Simulation summary

crystal & space group & system & method & electron affinity [eV] \\
\hline
PbTe2 (lead telluride) & #58 & (001) surface, 4.7 Å thick film & HISS+SOC & 4.04 \\